Computed values

formula, space group, system, theory, ionization potential [eV]
Ga3As2Sb, P31m, "(10-10) surface, 12.3 Å film", DFT-r2SCAN, 5.01
OSr (10-11), "P63/mmc, hexagonal", 11.9 Å slab, N12-SX, 5.09
AsCdCs2H (100), "P21/m, monoclinic", 14.5 Å slab, DFT-PBEsol, 2.27
AgSrTe3V (001), "P21/m, monoclinic", 9.4 Å slab, DFT-HSE06, 5.22